Computed values

Task: estimate the rev-vdW-DF2 result for the band of the torsion of NH2 bonded to Mo (mixed with the skeletal bend at Mo bonded to two Cl, N and two O; wag of NH2 bonded to Mo; one mode per cell) at the reacting site after the step O-MoOCl3* + NH3 → O-MoOCl2(NH2)* + HCl (earlier: MoOCl4 binds at O-H and loses Cl as HCl) on α-cristobalite SiO2(101) with 4.9 single silanols per nm² (1.6 nm² cell) (remark: such values missed their lab check in r2SCAN+rVV10; the product may have lower forms; less sure, as it couples to atoms that were held).
Answer: ν̃_harm 423 cm⁻¹